DFT results

compound & space group & system & functional & remark & result \\
\hline
MgTiCu4 & F-43m & neutral Ti vacancy, 24-atom cell & rev-vdW-DF2 & - & density of states within about 0.4 eV of the Fermi energy 0.671 states/eV per atom \\
barium palladium bismuth antimonide BaPdBiSb & Cmcm & - & rev-vdW-DF2 & - & density of states within about 0.2 eV of the Fermi energy 0.355 states/eV per atom \\
hexagonal close-packed aluminum & - & substitutional platinum, 1/36 substitution & DFT (r2SCAN) & doubtful & density of states within about 0.4 eV of the Fermi energy 0.353 states/eV per atom \\
Ti6NO2 & P-31m & (11-20) surface, 5.1 Å film & PBEsol+U & - & electron work function 3.54 eV \\
tantalum tin platinum selenide TaSnPt$_{2}$Se$_{8}$ & Pm & - & HSE06+D3(BJ) & - & density of states within about 0.4 eV of the Fermi energy 0.188 states/eV per atom \\
Sc$_{3}$Co$_{2}$Pd intermetallic & P4/mmm & - & hybrid DFT (HSE06) & - & density of states within about 0.2 eV of the Fermi energy 0.332 states/eV per atom; spin polarisation in the vicinity of the Fermi level 45.71 %; maximum site-projected spin moment 1.508 Bohr magnetons \\
TaWMo intermetallic & - & (100) film, ~13 Å thick, outermost Mo replaced by Ti & hybrid DFT (HSE06) & - & electron work function 3.89 eV \\
IrPdZnSn intermetallic & I$\bar{4}$m2 & neutral vacant iridium site, 32-atom supercell & DFT (PBEsol) & - & density of states within about 0.4 eV of the Fermi energy 0.388 states/eV per atom \\
NbMo3Se4Te4 & P3m1 & I substituting for Te (site 2 of 4), 6.25% I & r2SCAN+rVV10 & - & density of states within about 0.4 eV of the Fermi energy 0.238 states/eV per atom \\
WZn6 & Fm-3m & - & DFT (r2SCAN) & - & cell length a 7.616 Å \\
Na2ZnSiSe4 & I-4 & (100) surface, 16.6 Å film & vdW-DF3-opt1 & doubtful: it includes the strain energy of another functional's geometry & surface energy per unit area 0.37 J m-2 \\
CuZnBi & F-43m & - & DFT (PBEsol) & - & ΔE$_{f}$ 0.11 eV per atom \\
Pd3In7 & Im-3m & Hf substituting for In (7-fold site), 1 in 28 & DFT (r2SCAN) & - & density of states within about 0.4 eV of the Fermi energy 0.245 states/eV per atom \\
BiTeSe4 & P2/m & sheet, 1 layer & rVV10 & - & electron work function 5.87 eV \\
fluorite-type PtSn$_{2}$ & - & nickel substitutional on platinum, 1/8 substitution & DFT (PBEsol) & - & ΔE$_{sub}$ 0.83 eV \\
SrBeF$_{4}$ (strontium fluoroberyllate) & P2$_{1}$/c & - & LC-ωPBE & - & computed maximum gap around the Fermi energy 15.60 eV; computed E$_{gap}$ (HOMO-LUMO) 15.60 eV \\
titanium vanadium germanide Ti$_{2}$VGe$_{2}$ & P4/mbm & (100) surface, film 13.1 angstroms in thickness & BEEF-vdW & doubtful: it includes the strain energy of another functional's geometry & surface energy per unit area 2.21 J m-2 \\
cesium rubidium gold oxide CsRb$_{3}$Au$_{4}$O$_{4}$ & Imm2 & - & DFT (r2SCAN) & - & ΔE$_{f}$ -0.94 eV per atom \\
zinc bismuth oxide ZnBi$_{2}$O$_{6}$ & P$\bar{3}$1m & neutral bismuth interstitial, 27-atom cell, chemical potentials of the pure elements & r2SCAN+D3(BJ) & doubtful: the cells may differ in a second way, such as a distortion that only some of them made, so their differences needn't come from the stated change & ΔE$_{f}$ -3.25 eV \\
Bi$_{2}$Sb$_{4}$Se$_{3}$Te$_{6}$ & P3m1 & magnesium substitutional on bismuth (next to 6 Te), 1/6 substitution & DFT (LDA) & doubtful: it includes the strain energy of another functional's geometry & ΔE$_{sub}$ -0.85 eV \\
lithium nickel silicide LiNi$_{2}$Si & Fm$\bar{3}$m & germanium substitutional on silicon, 1/8 substitution & hybrid DFT (HSE06) & - & density of states within about 0.4 eV of the Fermi energy 0.430 states/eV per atom \\
manganese aluminum silicide MnAlSi & P4/nmm & (100) surface, film 9.5 angstroms in thickness & hybrid DFT (HSE06) & doubtful: it includes the strain energy of another functional's geometry & surface energy per unit area 1.40 J m-2 \\
TiNbVSn & F-43m & neutral Nb-on-Ti antisite, 32-atom cell, from the pure elements & DFT (r2SCAN) & doubtful & ΔE$_{f}$ 0.91 eV \\
palladium phosphide Pd$_{2}$P & Cmc2$_{1}$ & (110) surface, film 7.9 angstroms in thickness & DFT (r2SCAN) & - & computed VBM–CBM gap 0.00 eV \\